DFT results

[HSE] SnHf2SiO8 (space group C2/m, #12), at the lattice parameters of SnGe2SiO8: calculated direct band gap = 4.648 eV
[LAK] MgScNi4 (space group F-43m, #216): mean density of states in a window of roughly ±0.2 eV centred on EF = 0.726 states/eV per atom
[HSE] WNi3In2 (space group P4/mmm, #123): mean density of states in a window of roughly ±0.2 eV centred on EF = 0.451 states/eV per atom, polycrystalline shear modulus in the Voigt-Reuss-Hill approximation = 60.72 GPa, VRH-averaged elastic modulus E = 162.4 GPa, c11 = 221.9 GPa, c12 = 130.6 GPa, c13 = 147.8 GPa
[PET-OMat-S (machine-learned potential)] RbZnP (space group P6_3/mmc, #194): volume per atom = 27.0 Å³/atom